DFT results

The chlorine-scandium pair (Cl_C–Sc_Si) in 4H-silicon carbide (4H polytype, charge 0, on the C site with 4 Si at 1.89 Å and the Si site with 4 C at 1.88 to 1.89 Å, atom: Si with 3 C at 1.85 Å and 2 Si at 2.43 to 2.45 Å, 2.7 Å from the defect) was studied in PBEsol ΔSCF on r²SCAN geometries (remark: such values missed their lab check; the frozen core may make Si's shifts 10 to 20% too large), where its Si 2p core-level shift relative to the same site in the perfect crystal equals -1.17 eV and its Si 2p core-level binding energy shift relative to the average over Si sites in the perfect crystal equals -1.15 eV.
the transition state for the gas-phase protolysis reaction MoCl₅ + HBr → MoBrCl₄ + HCl (on the doublet potential energy surface) was studied in ωB97X-D3(BJ), where its r(Mo–Cl) for the bond being broken equals 2.51 Å, its Mayer bond order of the breaking Mo–Cl bond equals 0.68, its r(H–Br) for the bond being broken equals 1.64 Å, its Mayer bond order of the breaking H–Br bond equals 0.53, its length of the forming Mo–Br bond equals 2.71 Å and its Mayer bond order of the incipient Mo···Br bond equals 0.60.
Te-site-doped ZnTe (F-43m) with 2.8×10²⁰ Br atoms per cm³ (1.56% of that sublattice) (neutral impurity centers of point symmetry -43m, periodically repeated, lattice vectors from the r2SCAN+rVV10 pristine crystal) was studied in DFT (r2SCAN) (remark: not checked against measurements), where its ⟨dNN⟩ around Br equals 2.717 Å, its Br displacement from the substitutional site equals 0.00 Å and its mean radius R1 of the replaced atom's first coordination shell in the dopant-free host equals 2.633 Å.
Within r²SCAN+rVV10, a 4-atom Re cluster on bare C54 TiSi₂, (001) face (best structure from the search, no reaction with the substrate) (remark: this method missed its lab check; rests on an intact structure that is metastable against reacting with the surface; the thin slab distorts; the surface is metastable, as it has a lower form) is found to have an Eb/n relative to isolated adatoms (positive = attractive) of 0.93 eV, an E_(N−1) + E1 − EN (adsorbed clusters and isolated adatom) of 2.27 eV, a ΔE per atom relative to bulk metal of 1.42 eV, an average energy per atom needed to remove all atoms of the cluster from the surface to vacuum as free atoms of 6.54 eV and an energy cost of dividing into two surface-bound clusters with 2 and 2 atoms of 2.28 eV.
Within HISS, an undercoordinated As with two Ga neighbours and one As neighbour near the Al₂O₃/GaAs(001) interface with an As-terminated GaAs (1.6 Å into the GaAs from interface 2, the lower As-terminated (001) face of GaAs against Al2O3, total charge 0, reaction: As• + NH3 → As-NH2 + H) (remark: one path at one site in one model; the released atom ends up bonded, not free; an end point may not be fully relaxed; more than one step, with one saddle converged; not checked against measurements) is found to have a reverse barrier of 1.25 eV.
(benzene)(1,3-cyclohexadiene)ruthenium adsorbed on bare Ru(0001) (molecularly adsorbed at 0.99 per nm²) was studied in r²SCAN+rVV10 (remark: this method missed its lab check; partly dissociated, with a bond stretched by over 18%), where its adsorption energy, defined as E(adsorbate/surface) − E(surface) − E(free adsorbate) equals -3.21 eV.
One B atom captured by the N monovacancy in molybdenum mononitride (MoN) (#62) (B coordinated by 6 Mo) was studied in DFT (r2SCAN), where its B Bader charge equals -0.89 e and its V_Bader(B) equals 8.7 Å3.
a V_Ge center in the near-interface region of SiO₂-on-Si₀.₅Ge₀.₅(001) with Si₀.₅Ge₀.₅ strained in plane to Si (9.1 Å into the Si₀.₅Ge₀.₅ from interface 2, site bonded to 2 Ge + 2 Si, EF at the Si₀.₅Ge₀.₅ VBM, vs. Ge) was studied in HISS (remark: one site in one model; a nearby site is lower; a lower state of another sort isn't counted; not converged with the cell's size; not checked against measurements), where its ΔEf, charge state -2 equals 5.25 eV.